{"compound": "Co-Zn compound Co3Zn", "space_group": "No. 187", "system": "(11-20) slab, 7.5 Å thick film", "method": "hybrid DFT (HSE06)", "remark": "doubtful: the cells may be in different spin or electronic states, so their differences needn't come from the stated change", "magnetic moment per atom [μ_B/atom]": 1.41}